V_O + H near the interface of a-SiO2 on a-InGaZnO4, depth in a-InGaZnO4 = 3.3 Å, relative to interface 1; HISS (remark: one site in one model; the glass itself may hold the carrier; the passivant doesn't stay bonded at the defect; includes a wider rearrangement of the stack; its depth differs with its charge; the same calculation in HSE06 missed its lab check); transition level above valence band of amorphous InGaZnO4 (+3/+1): 3.19 eV